compound & system & functional & remark & result \\
\hline
gas-phase dissociative electron attachment e⁻ + Co(EtCp)F → CoF + EtCp⁻ & - & ωB97M-V//ωB97X-D3(BJ) & not checked against measurements; a ground state's spin is unsure; spin-contaminated & minimum energy thermochemically required for the reaction at 0 K 1.82 eV \\
low-k organosilicate glass (SiCOH) with a 1:1 CH3:Si ratio (Si$_{22}$C$_{22}$O$_{33}$H$_{66}$ supercell) & reaction Si-CH3 + HBr → Si-Br + CH4 of one molecule with one Si-CH3 bond, representative Si–C bond (1.84 Å), attacked Si bonded to O at 1.63, 1.63 and 1.63 Å and to C at 1.84 Å, leaving C with 3 H and 1 Si at 111°, 111° and 111° to the bond & PBE0-D3(BJ) on r2SCAN+rVV10 geometries & the glass is a bond-switching model & calculated Γ-point band gap of the cell before the molecule is introduced 7.65 eV; calculated zone-centre energy gap of the cell before the neighbouring molecule reacts 7.55 eV; calculated supercell bandgap at the Γ point in the transition state 5.57 eV; calculated HOMO–LUMO gap of the product cell at Γ 7.57 eV \\